DFT results

| Crystal | Symmetry | Theory | Result |
|---|---|---|---|
| AlGa10ZnZr4 | #99 | PBEsol | atomic volume 16.7 Å^3/atom |
| ordered HgSn0.5Si0.5P2 | #82 | r2SCAN+rVV10 | area fraction of {001} facets in the Wulff shape 0.3 % |